Simulation summary

Ge2BiSbS5 [Cm] | PET-OMat-S (machine-learned potential) | V/N 25.1 Å³ per atom
CdZn2O3 [P3m1, trigonal] | PBEsol | E_form -1.29 eV atom⁻¹
PbSnBi2 [P3m1, trigonal], (0001)-plane biaxial strain: +1.5% | PBE | length of lattice vector a 5.137 angstrom | unit cell dimension c 6.909 angstrom | crystal density 7.825 g/cc | mean nearest-neighbour distance 3.172 angstrom | minimum distance from Sn to its nearest neighbors 3.176 angstrom | strain perpendicular to the (0001) plane -1.018 %
KFeTe2 [C2/c, monoclinic] | HSE06 | maximum atom-resolved spin moment 3.450 Bohr magnetons
Al4PSb3 [Pmm2, orthorhombic], +2% (001) biaxial strain, out-of-plane dimension fixed | MACE-MPA-0+D3(BJ) (machine-learned potential) | lowest q = 0 optical phonon frequency ν_opt (minus sign if imaginary) 63.09 cm-1
W2Se3Te [P-6m2, hexagonal], 15% unlike-species pairs, P3m1 ordering | PBE+D3(BJ) | computed energy band gap 0.64 eV
Au2Ga [P63/mmc] | PBEsol | E_form -0.13 eV atom⁻¹
MgGePBi [R3m, rhombohedral], +0.8% uniaxial strain parallel to [1-100] | PBE (remark: doubtful: the k-mesh, or the interpolation on it, may be too coarse) | unit cell dimension c 27.93 angstrom | ⟨ε⊥⟩ -0.092 %